DFT results

Crystal; Case; Functional; Remark; Al 2p3/2 core-electron binding energy (CEBE) from the adsorbate-free substrate's vacuum level on a scale anchored to one measured line [eV]
F-terminated amorphous Al2O3 (7.2 F nm⁻²); "surface Al atom (bonded to F and 4 O, and to N of the adsorbate; 1.7 Å below the adsorbate-free surface's top heavy atom) beside intact adsorbed pyridine, coverage 0.90 × 10¹⁴ cm⁻²"; r²SCAN ΔSCF on r²SCAN+rVV10 geometries; "its lab check passed, but had no case like this; one small patch, and a learned potential made the glass; the surface is metastable, as it has a lower form; its calibration, in a metal, may not carry over"; 81.52